{"compound": "NiAu5Pd2", "space_group": "C222", "method": "EAM (force field)", "bulk modulus B [GPa]": 172}
{"compound": "ZrScInAl", "space_group": "I4/mmm", "method": "hybrid DFT (HSE06)", "bulk modulus B [GPa]": 90}
{"compound": "NaCd2InS4", "space_group": "I-42m", "method": "DFT (PBEsol)", "bulk modulus B [GPa]": 48}
{"compound": "BeKAs", "space_group": "P-6m2, hexagonal", "method": "vdW-DF2", "bulk modulus B [GPa]": 38}
{"compound": "Cd2MgSe3", "space_group": "P-3m1, trigonal", "method": "DFT (PBEsol)", "bulk modulus B [GPa]": 69}
{"compound": "ZrAlB4", "space_group": "Pmma", "system": "2 + 2 superlattice", "method": "hybrid DFT (HSE06)", "bulk modulus B [GPa]": 228}
{"compound": "Zn3NbMg2", "space_group": "P4/mmm, tetragonal", "method": "hybrid DFT (HSE06)", "bulk modulus B [GPa]": 74}
{"compound": "YAg2RbCl6", "space_group": "R-3, rhombohedral", "method": "DFT (PBEsol)", "bulk modulus B [GPa]": 15}